First-principles data

Formula & Space group & System & Theory & Result \\
\hline
RbKNb2O6 & P4/mmm & +1.6% uniaxial strain along [001] & r²SCAN & energy relative to the unstrained cell 3.756 meV/atom; uniaxial stress, positive in tension 5.656 GPa \\
rock salt AgCl & Fm-3m & +1.5% shear, axes [001] and [110] & GGA-PBE & energy relative to the unstrained cell 0.131 meV/atom; shear stress 0.089 GPa \\
GaSc2AlB2N6 & Cm & +1% uniaxial strain along [100] & GGA-PBE & energy relative to the unstrained cell 0.552 meV/atom; uniaxial stress, positive in tension 1.831 GPa \\
MgZn$_{2}$O$_{3}$ (magnesium zinc oxide) & P6$_{3}$mc & +0.8% axial strain in the [1-100] direction & GGA-PBEsol & energy relative to the unstrained cell 0.262 meV/atom; uniaxial stress, positive in tension 0.965 GPa \\
WMoSe4 & P-6m2 & +1.6% biaxial strain in the (0001) plane, other dimensions held & rev-vdW-DF2 & energy relative to the unstrained cell 6.838 meV/atom; mean in-plane stress, positive in tension 3.352 GPa \\
ScAgS2 & R3m & +3% shear strain between [0001] and [11-20] & PET-OMAD-S (machine-learned potential) & energy relative to the unstrained cell 0.910 meV/atom; shear stress 0.443 GPa \\
ordered Mg$_{0.2}$Cd$_{0.8}$O & P6$_{3}$mc & +2.4% shear, axes [11-20] and [0001] & PET-MAD-S 1.6 (machine-learned potential) & energy relative to the unstrained cell 0.464 meV/atom; shear stress 0.406 GPa \\
willemite-II Si$_{3}$N$_{4}$ & I-43d & -1.5% axial strain in the [001] direction & GGA-PBE & energy relative to the unstrained cell 1.658 meV/atom; uniaxial stress, positive in tension -3.601 GPa \\